r2SCAN predicts that Ge2SmTh (I4_1/amd, No. 141) has a volume of 26.5 Å³ per atom.
HSE06 gives YBi2Mn3O11 (Pn-3) a volume of 10.8 Å³ per atom.
r2SCAN gives InPbPt (F-43m, No. 216) a density of 12.08 g/cm³, an energy above competing phases of 24 meV/atom, a cohesive energy of 4.04 eV/atom and a states at Fermi level of 0.34 per eV per atom.
r2SCAN gives Cu3GaNi6Si2 (P-3m1, No. 164) a magnetic moment of 0.00 μB per atom.
r2SCAN+rVV10 gives O7P2RuZn (P2_1/c, No. 14) a density of 4.67 g/cm³, an energy above competing phases of 110 meV/atom and a cohesive energy of 5.13 eV/atom.
r2SCAN+rVV10 gives MoGaAl (Cmcm) a density of 7.16 g/cm³, an energy above competing phases of 20 meV/atom, a cohesive energy of 4.51 eV/atom and a states at Fermi level of 0.27 per eV per atom.
r2SCAN gives SrHfTeO6 (P312) an electron self-trapping energy of 0.52 eV, a depth of the self-trapped electron's level of 1.96 eV and a self-trapping energy of an electron on a metal or metalloid of 0.52 eV.
an optimally tuned hybrid with spin-orbit coupling gives AsInO4 (Cmcm, No. 63) a theoretical band gap of 4.67 eV.
r2SCAN predicts that Br3Li9N2 (R-3c, No. 167) has a volume of 16.8 Å³ per atom.
HSE06 predicts that FeLaMgO5Sr (P4mm, No. 99) has a volume of 13.2 Å³ per atom.
r2SCAN gives AlOsRu6Zr6 (R-3, No. 148) a volume of 16.8 Å³ per atom.
r2SCAN gives PbPd5 (P6/mmm, No. 191) a shear modulus of 37 GPa and a Young's modulus of 101 GPa.
G0W0 with spin-orbit coupling predicts that Ag3ScI6 (P31m) has a theoretical band gap of 3.56 eV.
r2SCAN gives MnN3Ti2 (Cm, No. 8) a volume of 10.1 Å³ per atom.
the study of a defect (r2SCAN+rVV10, against HSE06's band edges) gives H at an interstitial site (H_i) in ordered InAs0.25P0.75 (Amm2, No. 38) a defect's formation energy in mid-gap, under the growth that favours it of 1.52 eV.
r2SCAN predicts that B3LiN6Na2Y2 (Pn-3m, No. 224) has a volume of 12.0 Å³ per atom.